DFT results

DFT (r2SCAN) predicts that orthorhombic Nb2PtAl3 (space group Cmmm, orthorhombic) (+1% equibiaxial strain in (001)) has a lowest Γ-point phonon frequency excluding acoustic modes (imaginary reported as negative) of 69.01 cm-1. DFT-LDA predicts that cubic TiPtNiAl (space group F-43m, cubic) has a V/N of 13 Å^3/atom. DFT (r2SCAN) predicts that orthorhombic SnSi3 (space group Imm2, orthorhombic) (remark: without LO-TO splitting) has a highest Γ-point phonon frequency of 468 cm-1. vdW-DF gives tetragonal CsRb3Se2 (space group P-4m2, tetragonal) a formation energy from the elements of -1.3 eV atom⁻¹. DFT (PBEsol) predicts that hexagonal tantalum nitride (space group P-62m, hexagonal) (remark: without LO-TO splitting) has a highest Γ-point phonon frequency of 704 cm-1. DFT (r2SCAN) gives MgCd3SeTe3 (space group Cm) an orientationally averaged effective hole mass (harmonic average) of 0.340 m_e. DFT (r2SCAN) predicts that rhombohedral LiCaRuGa3 (space group R3m, rhombohedral) (-1.5% equibiaxial strain in (0001)) has a strain along the (0001) plane normal of 0.932 %. hybrid DFT (HSE06) predicts that rhombohedral ZnRhF6 (space group R-3, rhombohedral) (+2.4% equibiaxial strain in (0001)) has a highest spin moment of any atom of 0.797 μ_B.